First-principles data

a rearranged form of bare monoclinic HfO2(001), after adsorbing 11.4 HCl per nm², 1.05 nm² cell
functional: r2SCAN+rVV10
remark: a rebuilt layer, which a real surface needn't reach
avg. Bader partial charge prior to modification, surface Hf binding 1 added Cl: 2.64 e
⟨q$_{Bader}$⟩ after modification, surface Hf coordinated by 1 added Cl: 2.71 e
mean Hf–O back-bond length before modification, for back bonds that stay intact, surface Hf bonded to 1 of the added Cl: 2.099 Å
avg. Hf-O back bond length, modified surface, intact bonds, surface Hf with 1 added Cl: 2.107 Å

AlN(10-10), with one NH2 on each top Al and one H on each top N, after replacing 1.1 NH2 per nm² by Cl, 0.93 nm^2 surface supercell
functional: r2SCAN+rVV10
avg. Bader partial charge prior to modification, surface Al binding 1 added Cl: 2.51 e
⟨q$_{Bader}$⟩ after modification, surface Al coordinated by 1 added Cl: 2.50 e
mean Al–N back-bond length before modification, for back bonds that stay intact, surface Al bonded to 1 of the added Cl: 1.898 Å
avg. Al-N back bond length, modified surface, intact bonds, surface Al with 1 added Cl: 1.875 Å